DFT results

Compound & System & Method & Remark & Indium 3d core-level binding energy minus its mean value in the film without defects [eV] \\
\hline
reduced-density amorphous InGaZnO4 (ρ = 4.75 g cm⁻³) & In atom (with a share of the trapped electrons; neighbours O at 2.14, 2.16, 2.45 and 2.48 Å; nearest metal In at 2.97 Å; 2.95 Å from the defect) at interstitial H (charge -1; as a hydroxyl; nearest metals Zn at 2.5 Å, In at 2.8 Å, Ga at 2.9 Å, In at 2.9 Å and Ga at 3.5 Å) & HSE06 ΔSCF on r²SCAN geometries & not checked against measurements; a learned potential made the glass; it may ionize in a larger cell; metals trap two of the electrons, and in HSE06 such forms are almost never as stable as charge +1; includes a lasting rearrangement of the glass; without the cell's charged background, about 0.2 eV higher per unit of positive charge & -0.81 \\